[DFT (r2SCAN)] amorphous Ti79Al21 oxide (remark: a learned potential made the glass): static dielectric constant = 24.958
[r2SCAN+rVV10] germanium-antimony-sulfur glass (14 at.% Ge, 37 at.% Sb and 49 at.% S) (remark: a learned potential made the glass; this method failed its lab check; its conductivities tend to be low): Allen-Feldman thermal conductivity (600 K) = 0.176 W/(m K)